First-principles data

## anatase TiO₂, interstitial sodium atom (Naᵢ), at the energy minimum of the migration path
PBEsol results
remark: not checked against measurements
relaxation volume at charge +1, Fermi level at the top of the valence band: 7.3 Å³
relaxation volume in charge state +1 with the Fermi level at the conduction band minimum: 6.1 Å³

## Ag, ruthenium on a lattice site (Ru_{Ag})
r2SCAN results
remark: the same calculation in PBEsol missed its lab check
trace of the relaxation volume tensor: -2.8 Å³
strain derivative of the formation energy under tensile biaxial strain in the (111) plane: 20 meV/%
formation energy change per unit tensile strain under [100] uniaxial stress: 3 meV/%